First-principles data

[DFT (r2SCAN)] Ca4GeP4 (space group P42/nmc): average phonon frequency of the Ca atoms = 167 cm^-1, average phonon frequency of the Ge atoms = 194 cm^-1, average phonon frequency of the P atoms = 229 cm^-1
[r²SCAN+rVV10] copper(II) diselenite (space group C2/c): average phonon frequency of the Cu atoms = 198 cm^-1, average phonon frequency of the Se atoms = 253 cm^-1, average phonon frequency of the O atoms = 432 cm^-1
[DFT (r2SCAN)] Fe5SiB2 (space group I4/mcm): average phonon frequency of the Fe atoms = 230 cm^-1, average phonon frequency of the Si atoms = 360 cm^-1, average phonon frequency of the B atoms = 524 cm^-1
[DFT (r2SCAN)] Sn3Ba2O8 (space group C2/m): average phonon frequency of the Ba atoms = 108 cm^-1, average phonon frequency of the Sn atoms = 204 cm^-1, average phonon frequency of the O atoms = 417 cm^-1
[DFT (r2SCAN)] Ba2Ir3O9 (space group I23): mean vibrational frequency = 343 cm^-1, Debye temperature from the mean phonon frequency = 658 K, width of the largest phonon bandgap = 39 cm^-1, zero-point energy correction = 63.8 meV per atom, mass-specific isochoric heat capacity at 298 K = 0.271 J/(g K)
[DFT (r2SCAN)] CdP2O6 (space group C2/c): average phonon frequency of the Cd atoms = 129 cm^-1, average phonon frequency of the P atoms = 638 cm^-1, average phonon frequency of the O atoms = 519 cm^-1
[DFT (r2SCAN)] W2AgYO8 (space group C2/m): average phonon frequency of the Ag atoms = 70 cm^-1, average phonon frequency of the Y atoms = 179 cm^-1, average phonon frequency of the W atoms = 197 cm^-1, average phonon frequency of the O atoms = 461 cm^-1
[DFT (r2SCAN)] Co2MnSe4 (space group C2/m): average phonon frequency of the Co atoms = 213 cm^-1, average phonon frequency of the Mn atoms = 146 cm^-1, average phonon frequency of the Se atoms = 156 cm^-1